Simulation summary

YAgO2 (space group P63/mmc) / PBEsol / lowest optical phonon at the zone centre (negative if imaginary): 30.16 cm⁻¹ / mean electronic relative permittivity: 5.112 / long-wavelength refractive index (mean over directions): 2.261 / birefringence (extraordinary less ordinary index): -0.085